Computed values

| compound | case | method | remark | result |
|---|---|---|---|---|
| amorphous 29.9Al2O3·31.2HfO2·22.1SiO2·16.9ZrO2 | - | r2SCAN with HSE06's shift | a learned potential made the glass | calculated Tauc band gap 5.733 eV; refractive index at 633 nm 1.831 |
| a-Ge16Si24Se16S44 | - | r2SCAN+rVV10 | a learned potential made the glass | ε_∞ 5.24; static dielectric constant 8.53 |
| a-Si20C80 (at.%, ρ = 2.629 g/cm³) | - | r2SCAN+rVV10 | a learned potential made the glass | phonon heat capacity C_v(100 K) in the harmonic approximation 0.151 J g⁻¹ K⁻¹; phonon heat capacity C_v(150 K) in the harmonic approximation 0.306 J g⁻¹ K⁻¹; phonon heat capacity C_v(200 K) in the harmonic approximation 0.464 J g⁻¹ K⁻¹; phonon heat capacity C_v(250 K) in the harmonic approximation 0.613 J g⁻¹ K⁻¹; phonon heat capacity C_v(300 K) in the harmonic approximation 0.746 J g⁻¹ K⁻¹; phonon heat capacity C_v(400 K) in the harmonic approximation 0.963 J g⁻¹ K⁻¹ |
| amorphous SiO2 | Cl on O's site | HSE | this method missed its lab check; a learned potential made the glass; HSE06 spreads holes too much in silica | SD of vertical charge transition level from E_VBM across defect sites (q: -1 → 0) 0.08 eV |